PBEsol ΔSCF on r2SCAN+rVV10 geometries gives an F atom (in ClF, which has no bond to the surface; bonded to Cl; accepting an H bond from O) of reacted ClF3 (split into ClF (with no bond to the surface) and 2 × F (on Ge)) on Ge(100)-(2×1) with one OH and one H coadsorbed on each dimer in a non-alternating arrangement along the row (surface coverage 0.78 nm⁻²) (remark: not checked against measurements; other products may be lower; less sure, as electrons probably drifted into a level that the hole pulls down; a charge-transfer final state, so the main line may lie higher) a core-level F 1s binding-energy shift relative to F bonded to Cl in gaseous ClF3, a mean over 3 such atoms of -3.69 eV.
PBEsol ΔSCF on r2SCAN+rVV10 geometries gives an F atom (bonded to Al of the surface) of reacted F2 (split into 2 × F (on Al)) on clean AlN(10-10) (surface coverage 1.08 nm⁻²) (remark: not checked against measurements; other products may be lower) a F 1s binding energy minus that of F bonded to F in gaseous F2 of -7.59 eV.
HSE06 ΔSCF on r2SCAN geometries predicts that a complex of a F-for-O substitution and a F-for-O substitution in C-type O3Sc2 (charge -2, atom: F with 3 Sc at 2.04 to 2.19 Å, 1 F at 2.38 Å and 2 O at 2.59 to 2.64 Å, part of the defect) (remark: such values missed their lab check, which had only other elements) has a F 1s core-level binding energy shift relative to substitutional F on the O site in charge state +1 of -1.40 eV.
HSE06 ΔSCF on r2SCAN+rVV10 geometries predicts that an F atom (bonded to C; one of 3 alike) of intact adsorbed CF4 on ZrO2(-111) (monoclinic, clean surface) (surface coverage 0.75 nm⁻²) (remark: not checked against measurements) has a F 1s BE shift (reference: F attached to C in CF4 vapor) of -0.24 eV.
HSE06 ΔSCF on r2SCAN+rVV10 geometries predicts that an F atom (bonded to 2 Hf of the surface) of reacted WF6 (split into F5H2NW (with NH2 from the slab, on Hf and O) and F (on Hf)) on monoclinic HfO2(001) after amination, with bridge-bonded NH2 at 3.8 nm⁻² and bridge-bonded OH at 3.8 nm⁻² (surface coverage 0.95 nm⁻²) (remark: not checked against measurements; the surface is metastable, as it has a lower form; other products may be lower) has a F 1s BE shift (reference: F attached to W in WF6 vapor) of -4.26 eV.
r2SCAN ΔSCF on r2SCAN+rVV10 geometries gives an F atom (bonded to Mo; F-Mo 1.85 Å) of intact adsorbed MoF6 on bare wurtzite ZnO(10-10) (coverage 0.75 per nm²) (remark: not checked against measurements; at best metastable, as a reacted form is lower; a bond of the surface opens; less sure, as electrons probably drifted into a level that the hole pulls down) a F 1s BE shift (reference: F attached to Mo in MoF6 vapor) of -3.65 eV and a final-state contribution to the F 1s core-level shift relative to F bonded to Mo in gas-phase MoF6 of -1.79 eV.
PBEsol ΔSCF on r2SCAN+rVV10 geometries gives an F atom (bonded to Si of the surface) of reacted F2 (split into CH3F (with CH3 from the slab, with no bond to the surface) and F (on Si)) on CH3-terminated Si(111) (one CH3 per surface Si atom) (surface coverage 0.87 nm⁻²) (remark: not checked against measurements; other products may be lower) a F 1s binding energy minus that of F bonded to F in gaseous F2 of -7.44 eV.
r2SCAN ΔSCF on r2SCAN+rVV10 geometries gives an F atom (in F5W; bonded to W; F-W 1.86 Å; one of 4 alike) of the adsorbed product of the step S-H* + WF6 → S-WF5* + HF on zinc-blende ZnS(110), with one H2S for each top Zn, a third of them split into SH and H (coverage 0.82 per nm²) (remark: not checked against measurements; the surface is metastable, as it has a lower form; the product may have lower forms; less sure, as electrons probably drifted into a level that the hole pulls down) a F 1s BE shift (reference: F attached to W in WF6 vapor) of -3.41 eV and a final-state contribution to the F 1s core-level shift relative to F bonded to W in gas-phase WF6 of -1.77 eV.
HSE06 ΔSCF on r2SCAN+rVV10 geometries gives an F atom (bonded to Ta; F-Ta 1.84 Å) of intact adsorbed TaF5 on SiO2 (amorphous, 4.1 surface OH per nm²) (surface coverage 0.69 nm⁻²) (remark: not checked against measurements; one small patch, and a learned potential made the glass; the surface is metastable, as it has a lower form) a core-level F 1s binding-energy shift relative to F bonded to Ta in gaseous TaF5, a mean over 5 such atoms of -1.03 eV.
r2SCAN ΔSCF on r2SCAN+rVV10 geometries predicts that an F atom (bonded to Si of the surface; one of 2 alike) of reacted XeF2 (split into Xe (on Si) and 2 × F (on Si)) on clean β-Si3N4(0001) surface (surface coverage 0.67 nm⁻²) (remark: not checked against measurements; the surface is metastable, as it has a lower form; other products may be lower) has a F 1s BE shift (reference: F attached to Xe in XeF2 vapor) of -0.06 eV, an initial-state contribution to the F 1s core-level shift relative to F bonded to Xe in gas-phase XeF2 of 0.23 eV and a final-state contribution to the F 1s core-level shift relative to F bonded to Xe in gas-phase XeF2 of -0.29 eV.
r2SCAN ΔSCF on r2SCAN+rVV10 geometries gives an F atom (bonded to Ta; one of 4 alike) of intact adsorbed TaF5 on Al2O3 (amorphous, 7.2 surface OH per nm²) (surface coverage 0.90 nm⁻²) (remark: not checked against measurements; one small patch, and a learned potential made the glass; the surface is metastable, as it has a lower form; a bond of the surface opens) a core-level F 1s binding-energy shift relative to F bonded to Ta in gaseous TaF5, a mean over 5 such atoms of -3.56 eV, an initial-state F 1s core-level shift vs. F bonded to Ta in gas-phase TaF5, averaged over 5 such atoms of -2.51 eV and a screening contribution to the F 1s CLS with respect to F bonded to Ta in TaF5(g), averaged over 5 such reference atoms of -1.05 eV.
PBEsol ΔSCF on r2SCAN+rVV10 geometries predicts that an F atom (bonded to 3 Ta of the surface; one of 4 alike) of reacted hexafluorobutadiene (split into 4 × F (on Ta) and C4F2 (on Ta)) on adsorbate-free Ta(110) (surface coverage 0.81 nm⁻²) (remark: not checked against measurements; other products may be lower) has a core-level F 1s binding-energy shift (relative to F bonded to C in gaseous C4F6, a weighted mean over 6 such atoms, after adding the adsorbate-free surface's work function) of -4.23 eV.
PBEsol ΔSCF on r2SCAN+rVV10 geometries gives an F atom (bonded to 2 W of the surface; one of 2 alike) of reacted CF3 (split into CF (on W) and 2 × F (on W)) on adsorbate-free W(110) (surface coverage 0.88 nm⁻²) (remark: not checked against measurements; other products may be lower) a BE(F 1s) + Φ(adsorbate-free surface) − BE(F 1s, F bonded to H in HF gas) of -4.84 eV.
PBEsol ΔSCF on r2SCAN+rVV10 geometries predicts that an F atom (bonded to Cu of the surface) of reacted HF (split into F (on Cu) and H (on O)) on clean Cu2O(111) (surface coverage 0.81 nm⁻²) (remark: not checked against measurements; another termination may be more stable; the surface is metastable, as it has a lower form; includes a rearrangement of the slab; other products may be lower) has a F 1s BE shift (reference: F attached to H in HF vapor) of -6.18 eV.
PBEsol ΔSCF on r2SCAN geometries predicts that a complex of a N-for-O substitution and a F-for-O substitution in α-OSn (P4/nmm, #129) (charge 0, atom: F with 4 Sn at 2.30 to 2.44 Å, 3 O at 2.57 to 2.64 Å and 1 N at 2.75 Å, part of the defect) (remark: such values missed their lab check, which had only other elements) has a F 1s core-level binding energy shift relative to substitutional F on the O site in charge state +1 of -0.23 eV.
r2SCAN ΔSCF on r2SCAN+rVV10 geometries predicts that an F atom (in F6Mo; bonded to Mo; accepting an H bond from O; one of 5 alike) of reacted MoF6 (split into F5Mo (on Ge) and F (on Si)) on OH/H-terminated Si0.5Ge0.5(100) (OH on Si and H on Ge of each dimer, alternating sides along the row) (surface coverage 0.82 nm⁻²) (remark: not checked against measurements; one random arrangement of the alloy; other products may be lower; less sure, as electrons probably drifted into a level that the hole pulls down) has a F 1s BE shift (reference: F attached to Mo in MoF6 vapor) of -4.26 eV and a final-state contribution to the F 1s core-level shift relative to F bonded to Mo in gas-phase MoF6 of -2.49 eV.
RPBE ΔSCF on r2SCAN+rVV10 geometries gives an F atom (in C5HF6O2; bonded to C; one of 6 alike) of reacted hexafluoroacetylacetone (enol) (split into C5HF6O2 (on Mo) and H (on O)) on Mo(110), with half a layer of O in threefold hollows (2×1) (coverage 0.89 per nm²) (remark: not checked against measurements; other products may be lower) a core-level F 1s binding-energy shift (relative to F bonded to C in gaseous Hhfac, a mean over 6 such atoms, after adding the adsorbate-free surface's work function) of -2.46 eV.
r2SCAN ΔSCF gives a complex of a F-for-O substitution and a Ca-for-Ga substitution in monoclinic Ga2O3 (charge 0, on the O site with 3 Ga at 1.84 to 1.94 Å and the Ga site with 6 O at 1.94 to 2.07 Å, atom: F with 2 Ga at 1.91 to 2.15 Å and 1 Ca at 2.25 Å, part of the defect) (remark: such values missed their lab check, which had only other elements) a F 1s core-level binding energy shift relative to substitutional F on the O site in charge state +1 of -0.34 eV, an initial-state contribution to the F 1s core-level shift relative to substitutional F on the O site in charge state +1 of -0.56 eV and a final-state contribution to the F 1s core-level shift relative to F on the O site in charge state +1 of 0.22 eV.
r2SCAN ΔSCF on r2SCAN+rVV10 geometries predicts that an F atom (in F4HMoO; bonded to Mo; accepting an H bond from O; one of 4 alike) of the adsorbed product of the step O-MoF5* + H2O → O-MoF4(OH)* + HF (earlier: MoF6 binds at O-H and loses F as HF) on InGaZnO4 (amorphous, 6.9 surface OH per nm²) (surface coverage 0.86 nm⁻²) (remark: not checked against measurements; one small patch, and a learned potential made the glass; the surface is metastable, as it has a lower form; the product may have lower forms) has a F 1s BE shift (reference: F attached to Mo in MoF6 vapor) of -3.67 eV, an initial-state contribution to the F 1s core-level shift relative to F bonded to Mo in gas-phase MoF6 of -2.42 eV and a final-state contribution to the F 1s core-level shift relative to F bonded to Mo in gas-phase MoF6 of -1.25 eV.
RPBE ΔSCF on r2SCAN+rVV10 geometries predicts that an F atom (bonded to C; one of 3 alike) of intact adsorbed CF3COOH on adsorbate-free Co(0001) (surface coverage 1.19 nm⁻²) (remark: not checked against measurements) has a BE(F 1s) + Φ(adsorbate-free surface) − BE(F 1s, F bonded to C in CF3COOH gas) of -2.07 eV.
RPBE ΔSCF on r2SCAN+rVV10 geometries gives an F atom (in F2N; bonded to N; one of 2 alike) of reacted NF3 (split into F2N (on Pd) and F (on Pd)) on bare Pd(111) (coverage 0.95 per nm²) (remark: not checked against measurements; other products may be lower) a BE(F 1s) + Φ(adsorbate-free surface) − BE(F 1s, F bonded to N in NF3 gas) of -4.70 eV.
PBEsol ΔSCF on r2SCAN+rVV10 geometries predicts that an F atom (bonded to C; one of 2 alike) of intact adsorbed CF3 on clean TiN(100) (surface coverage 0.86 nm⁻²) (remark: not checked against measurements; the hole is probably overscreened in this small cell) has a BE(F 1s) + Φ(adsorbate-free surface) − BE(F 1s, F bonded to H in HF gas) of -4.03 eV.
r2SCAN ΔSCF on r2SCAN+rVV10 geometries gives an F atom (bonded to Al of the surface) of reacted hexafluorobutadiene (split into 2 × F (on Al) and C4F4 (on Al and Ni)) on clean NiAl(110) (surface coverage 1.08 nm⁻²) (remark: not checked against measurements; other products may be lower) a ΔEB(F 1s) + Φ(adsorbate-free surface), relative to gaseous C4F6 F bonded to C at 1.31 Å of -6.68 eV, an initial-state part of the F 1s shift (relative to F bonded to C in gaseous C4F6, F-C 1.31 Å, after adding the adsorbate-free surface's work function) of -3.79 eV and a final-state (screening) part of the F 1s shift (relative to F bonded to C in gaseous C4F6, F-C 1.31 Å, after adding the adsorbate-free surface's work function) of -2.89 eV.
RPBE ΔSCF on r2SCAN+rVV10 geometries predicts that an F atom (in C4F3; bonded to C; F-C 1.34 Å) of reacted hexafluorobutadiene (split into 3 × F (on Al and Ru) and C4F3 (on Al and Ru)) on bare RuAl(110) (coverage 1.00 per nm²) (remark: not checked against measurements; other products may be lower) has a ΔEB(F 1s) + Φ(adsorbate-free surface), relative to gaseous C4F6 F bonded to C at 1.35 Å of -2.72 eV.